Computed values

AlSb₂Zn (space group I-42d)
functional: r2SCAN+rVV10
hyperbolic window width: 0.00 eV
interband ε2 averaged over 800–2500 nm: 11

NiSiY (space group P-6m2)
functional: r2SCAN meta-GGA
unscreened Drude plasma energy: 5.20 eV
minimum Drude plasma frequency over polarization directions: 3.51 eV
lowest bulk plasmon energy: 15.78 eV
Q_LSP (−ε′/ε″) at 633 nm: 0.71
opaque-surface solar absorptance α_sol: 38 %
VLT (10 nm film): 48 %